Calculated properties

CH3N(CH3)CH2CHN(CH3)CH3(ads) → CH3N(CH3)CH2CN(CH3)CH3(ads) + H(ads) on the Ni(111) surface / RPBE//rev-vdW-DF2 / transition-state energy relative to the adsorbed reactant 0.58 eV
MoO2Br2(a) → MoOBr2(a) + O(a) on the Mo(110) surface with a preadsorbed oxygen density of 6.2 atoms/nm², cell cross-section 1.12 nm^2 / optB88-vdW//rev-vdW-DF2 (remark: the same calculation in rev-vdW-DF2 missed its lab check on clean surfaces' barriers; the layer rearranges into a higher form than its reference, and a lower one may exist; it may split as it lands) / transition-state energy relative to the adsorbed reactant 0.51 eV
RuO3(ads) → RuO2(ads) + O(ads) on the Ru(0001) surface / optB88-vdW//rev-vdW-DF2 (remark: the same calculation in rev-vdW-DF2 missed its lab check; the saddle has no imaginary mode on a rigid slab) / transition-state energy relative to the adsorbed reactant 0.34 eV / apparent activation energy relative to the gas-phase reactant -4.53 eV
Rh(PF3)2* → Rh(PF3)* + PF3* on Rh(111) / optB88-vdW//rev-vdW-DF2 (remark: the same calculation in rev-vdW-DF2 missed its lab check; an earlier saddle may be higher) / transition-state energy relative to the adsorbed reactant 0.05 eV